Computed values

## bare Ru(0001) surface relative to amorphous SiO2 with 4.1 OH nm⁻², initial uptake of (2,4-dimethylpentadienyl)(ethylcyclopentadienyl)ruthenium after the inhibitor 3-hexyne (100 Pa; a full layer wherever it stays), precursor at 10 Pa
transition-state theory on rev-vdW-DF2//r²SCAN+rVV10 (no better than guessing on published processes) results
remark: this method missed its lab check on sticking probabilities; first steps on ideal surfaces, not a film's selectivity; one patch of a glass that a learned potential made; the slab has a lower form; this approach missed its lab check on selectivity; uptake on Ru(0001) is rough; uptake on SiO2 is rough
log10 of the Ru(0001)/SiO2 uptake rate ratio at 250 °C: -13.0
log10 of the Ru(0001)/SiO2 uptake rate ratio at 350 °C: -11.8